TaLaMg2O6 (space group R-3) by SevenNet-0 (machine-learned potential) -> Hill shear modulus 67.56 GPa, isotropic Young's modulus in the Voigt–Reuss–Hill (VRH) scheme 175.3 GPa, elastic constant C11 244.7 GPa, elastic constant C12 103.5 GPa, elastic constant C13 90.16 GPa, elastic constant C33 239.6 GPa
Tl4Bi (space group P-3m1) by PET-OMat-S (machine-learned potential) -> Hill shear modulus 3.10 GPa, isotropic Young's modulus in the Voigt–Reuss–Hill (VRH) scheme 8.99 GPa, elastic constant C11 32.91 GPa, elastic constant C12 30.54 GPa, elastic constant C13 24.45 GPa, elastic constant C33 43.07 GPa